DFT results

Fr1 H3 Li2 (No. 63) by DFT-r2SCAN → formation energy per atom -0.34 eV/atom